Simulation summary

| Crystal | System | Theory | Remark | Result |
|---|---|---|---|---|
| hydroxylated α-Al2O3(0001), with 15.3 bridging OH per nm² | surface O atom (bonded to H and 2 Al, and to Mg of the adsorbate; 0.1 Å above the adsorbate-free surface's top heavy atom; one of 2 alike) beside the adsorbed product of the step O-H* + MgCp2 → O-Mg(C5H5)* + CpH, coverage 0.73 per nm² | r²SCAN+rVV10 | the product may have lower forms | d_O-H 0.97 Å; shortest O-Al bond distance 1.86 Å; longest O–Al bond length 2.02 Å; surface–adsorbate O–Mg bond length 2.02 Å |
| α-cristobalite SiO$_{2}$ (101) with silanol number α$_{OH}$ = 4.9 nm⁻² (single silanols) | O atom (in a molecule with no bond to the surface; bonded to H and O; accepting an H bond from O, donating an H bond to O) of intact adsorbed H2O2, θ = 0.61 nm⁻² | r²SCAN+rVV10 | - | d_O-H 0.99 Å; d_O-O 1.45 Å; accepted H-bond length (H···acceptor, O donor) 1.80 Å; H···O hydrogen-bond length (as donor) 1.66 Å; Δz above the uppermost heavy atom of the adsorbate-free surface 1.5 Å |